Ta$_{2}$WC$_{3}$ (P2$_{1}$/m), neutral W$_{Ta}$ center (site 2 of 2), 24-atom cell, chemical potentials of the pure elements
functional: GGA-PBE
remark: doubtful: it includes the strain energy of another functional's geometry
E$_{f}$: 1.7 eV

MoCr$_{2}$Si$_{6}$ (C222), neutral Cr$_{Mo}$ center, 36-atom cell, chemical potentials of the pure elements
functional: GGA-PBE
E$_{f}$: 0.2 eV

Al4PAs3 (Amm2), neutral Al vacancy (next to 4 As), 64-atom cell, from the pure elements
functional: PET-OMat-S (machine-learned potential)
E$_{f}$: 3.8 eV

ScCdInO4 (R3m), neutral Cd vacancy, 49-atom cell, from the pure elements
functional: GGA-PBE
remark: doubtful: it includes the strain energy of another functional's geometry
E$_{f}$: 5.4 eV

TiNbO$_{4}$ (P-42$_{1}$m), neutral Ti$_{Nb}$ center, 24-atom cell, chemical potentials of the pure elements
functional: r²SCAN
remark: doubtful
E$_{f}$: -1.7 eV

epsilon-Ti$_{2}$N, neutral V$_{Ti}$ center, 24-atom supercell, Ti-rich conditions
functional: PET-OMat-S (machine-learned potential)
E$_{f}$: 3.6 eV

In$_{7}$AlN$_{8}$ (Cm), neutral V$_{N}$ center (site 1 of 6), 32-atom cell, chemical potentials of the pure elements
functional: r²SCAN
E$_{f}$: 2.2 eV

GaAlN$_{2}$ (Cm), neutral V$_{Al}$ center (site 3 of 3), 24-atom cell, chemical potentials of the pure elements
functional: SevenNet-0 (machine-learned potential)
E$_{f}$: 9.4 eV

BaFe2Al9 (P6/mmm), neutral Fe vacancy, 24-atom cell, from the pure elements
functional: GGA-PBEsol
E$_{f}$: 1.5 eV

Ge$_{2}$Si$_{3}$O$_{10}$ (C2), neutral V$_{Ge}$ center, 30-atom cell, chemical potentials of the pure elements
functional: PET-OMAD-S (machine-learned potential)
E$_{f}$: 9.4 eV

WSiC$_{2}$ (R3m), neutral V$_{C}$ center (3-fold site), 28-atom cell, chemical potentials of the pure elements
functional: revPBE
remark: doubtful: it includes the strain energy of another functional's geometry
E$_{f}$: 1.2 eV

Au$_{3}$PS$_{3}$ (R3c), neutral S$_{P}$ center, 28-atom cell, chemical potentials of the pure elements
functional: PET-OMat-S (machine-learned potential)
E$_{f}$: 1.3 eV

WMoS$_{3}$Se (P3m1), neutral Li$_{i}$ center, 24-atom cell, chemical potentials of the pure elements
functional: PET-OMat-S+D3(BJ) (machine-learned potential)
E$_{f}$: -1.4 eV

ZrTi2C3 (P-3m1), neutral Zr vacancy, 24-atom cell, from the pure elements
functional: optB86b-vdW
remark: doubtful: it includes the strain energy of another functional's geometry
E$_{f}$: 8.8 eV

GeBi$_{3}$SbSe$_{7}$ (P3m1), neutral Ge$_{Se}$ center (site 7 of 7), 36-atom cell, chemical potentials of the pure elements
functional: rVV10
E$_{f}$: 2.0 eV

PtCu2 (I4/mmm), neutral Pt vacancy, 27-atom cell, Pt-rich
functional: r²SCAN
E$_{f}$: 1.6 eV